Calculated properties

crystal, case, theory, remark, result
"bare cubic TaN(100), distorted", "surface Ta atom (bonded to 5 N, and to C of the adsorbate; 0.6 Å below the adsorbate-free surface's top heavy atom) beside intact adsorbed CF3COOH, coverage 0.65 per nm²", r2SCAN ΔSCF on r2SCAN+rVV10 geometries, "its lab check passed, but had no case like this; the thin slab distorts; the surface is metastable, as it has a lower form; the slab is probably too thin, so it may be 0.4 eV off", Ta 4f7/2 binding energy shift relative to the substrate peak -0.46 eV; ΔBE_initial(Ta 4f7/2) vs. substrate peak -0.61 eV; final-state contribution to the Ta 4f7/2 core-level shift relative to the substrate peak 0.15 eV
surface-hydroxylated m-ZrO2(-111) (4.5 OH_br/nm²), "Ta atom (bonded to 5 N, and to O of the surface) of intact adsorbed Ta(NMe2)5, areal coverage of 0.75 per square nanometer", r2SCAN ΔSCF on r2SCAN+rVV10 geometries, "not checked against measurements; at best metastable, as a reacted form is lower; a bond of the surface opens; less sure for a transition metal in a compound", ΔE_B(Ta 4f7/2) relative to Ta bonded to 5 N in gas-phase PDMAT -0.81 eV; initial-state part of the Ta 4f7/2 shift (relative to Ta bonded to 5 N in gaseous Ta(NMe2)5) 0.13 eV; final-state (screening) part of the Ta 4f7/2 shift (relative to Ta bonded to 5 N in gaseous Ta(NMe2)5) -0.94 eV
amorphous Ta2O5 with 4.7 OH per nm², "surface Ta atom (bonded to 6 O; 3.8 Å below the adsorbate-free surface's top heavy atom) beside the adsorbed product of the step O-H* + O-Ta(NtBu)(NEt2)2* → (O)2Ta(NtBu)(NEt2)* + HNEt2 (earlier: Ta(NtBu)(NEt2)3 binds at O-H and loses NEt2 as HNEt2), coverage 0.79 per nm²", PBEsol ΔSCF on r2SCAN+rVV10 geometries, "its lab check passed, but had no case like this; one small patch, and a learned potential made the glass; the surface is metastable, as it has a lower form; the product may have lower forms; less sure for a transition metal in a compound", Ta 4f7/2 binding energy shift relative to the substrate peak -0.07 eV